Computed values

Calculations on WOF4 (P-1) with r2SCAN+D4 yield a density of 5.30 g/cm³ and an energy above competing phases of 40 meV/atom. When WOF4 (phase not stated) is measured, the density is 5.07 g/cm³. With r²SCAN, we obtain for Ca3Lu (Pm-3m) a formation energy of 0.18 eV/atom. Calculations on cubic spinel CaFe2O4 with a test of r2SCAN+U+rVV10's magnetic order (no splitting calculated) yield a mean altermagnetic splitting in HSE06 of 0.000 eV. With PBEsol+U+V (U and V by linear response), we obtain for FrFe2F7 (#123) (element: Fe) a largest moment of an atom by PBEsol+U+V of 3.92 μB. Calculations on Mg2MnN3 (#36) with r²SCAN yield a bulk modulus of 114 GPa. With r²SCAN, we obtain for MnGaGe (#129) a largest atomic moment of 3.42 μB, a magnetisation of 0.00 T, a size of the spin polarisation at Fermi level of 0.0 % and a lead of parallel spins over the best other order of -18 meV per magnetic atom. In experiments on it, the ordered moment is 1.66 μB (Cu2Sb type, for Mn, M(I) site) and the saturation magnetisation is 0.417 T (293 K). Calculations on CaMnO4 (#88) with r²SCAN yield a density of 3.61 g/cm³, an energy above competing phases of 59 meV/atom, a cohesive energy of 4.91 eV/atom and a states at Fermi level of 0.40 per eV per atom. With PBE, we obtain for magnesite (MgCO3) (#167) a magnetic moment of 0.00 μB/atom. Calculations on NaLa3HgO6 (#167) with r2SCANh yield a formation energy of -2.71 eV/atom. With r²SCAN, we obtain for SrCrO2 (#63) a density of 4.89 g/cm³ and a cohesive energy of 5.23 eV/atom. With r²SCAN, we obtain for CaO (#194) a density of 2.85 g/cm³ and an energy above competing phases of 100 meV/atom. In the lab, CaO (lime, cubic, Fm-3m) shows a density of 3.32 g/cm³. With PBE+U, we obtain for Mn5Nb2O12 (#148) a calculated least direct gap of 1.66 eV.